Simulation summary

We ran r2SCAN on r2SCAN+rVV10 geometries on one He atom in reduced-density amorphous SiO<sub>2</sub> (site of lowest insertion energy in one supercell, nearest atom of the unperturbed glass 3.17 Å from its center, tightest contact He–O 3.17 Å) (remark: not checked against measurements; the glass is a bond-switching model) and found that its solution energy (from the free gas, negative if bound) is -0.01 eV.

When O trapped at a vacancy of Si in TiSi<sub>2</sub> (space group Cmcm, no. 63) (lowest in energy of the symmetry-distinct Si sites, O coordination: 1 Si + 2 Ti, incl. vacancy formation relative to elemental Si, H<sub>2</sub>O reacting to give trapped O and free H<sub>2</sub>) is calculated with r2SCAN meta-GGA (remark: not checked against measurements), the solution energy (without zero-point energy) is 1.32 eV and the solution energy (with zero-point energy) is 1.09 eV.